monoclinic perovskite bismuth manganite (No. 15) by B3LYP -> formation energy -1.57 eV per atom
La4Al2S (C2/m) by DFT (r2SCAN) -> quadrupole coupling size (S) 0.779 MHz, highest NQR line (S) 0.392 MHz
C12H12FeO6 (No. 14) by r2SCAN+rVV10 shifted to the HSE06 gap -> direct absorption at 589 nm 9.4 per μm, efficiency of an ideal solar cell 0.5 μm thick by direct absorption 23.4 %
Zn2Cu4VSc (No. 123) by r2SCAN with spin–orbit coupling -> magnetic anisotropy constant 0.0061 MJ/m³, magnetic anisotropy energy 0.0041 meV per magnetic atom
Pb(001) bonded to rutile-type TiO2(110) by r2SCAN+rVV10 (remark: this method failed a lab check: a work of adhesion's change between two substrates) -> work of separation 0.53 J/m², work of adhesion (at most twice the metal's surface energy) 0.53 J/m², contact angle 83 degrees
C16H8O10V2 (No. 98) by r2SCAN with spin–orbit coupling -> magnetic anisotropy constant -0.0003 MJ/m³, magnetic anisotropy energy -0.0006 meV per magnetic atom
Ca3Al (Pnma) by DFT (r2SCAN) -> energy above hull 29 meV/atom, states at Fermi level 0.29 per eV per atom, unenhanced Sommerfeld coefficient 2.76 mJ/(mol K²); vs lab value: Ca3Al (amorphous): Sommerfeld coefficient 2.54 ×10⁻⁴ k_B/K per atom (low-temperature specific heat)
IrAlLaO6 (No. 163), 193Ir nuclear gamma resonance (NGR) spectrum by DFT (r2SCAN) -> quadrupole splitting (Ir) 0.75 mm/s, field gradient Vzz (Ir) 4.80 ×10²¹ V/m², field gradient's asymmetry (Ir) 0.21
Pt2CoMn (No. 123) by r2SCAN with spin–orbit coupling -> orbital moments (spins along [110], Mn) 0.025 μB, orbital moments (spins along c, Mn) 0.031 μB
Pt6Rh2Ni (No. 12) by r2SCAN with spin–orbit coupling -> orbital moments (spins along [−0.10 0 1], Ni) 0.017 μB, orbital moments (spins along [−0.10 0 1], Rh) 0.037 μB, orbital moments (spins along [1 0 0.42], Ni) 0.003 μB, orbital moments (spins along [1 0 0.42], Rh) 0.015 μB
Ca3Ge2 (P4/mbm) by DFT (r2SCAN) -> resistivity times mean free path along worst axis 102 ×10⁻¹⁶ Ω m²
BaCoOsO6 (P312) by r2SCAN+U -> field gradient's asymmetry (Co) 0.29